Calculated properties

formula; space group; case; theory; lowest Γ-point phonon frequency excluding acoustic modes (imaginary reported as negative) [1/cm]
Hg3Sb; Pmm2; on the lattice of Ag3Sb; DFT (PBEsol); 41.13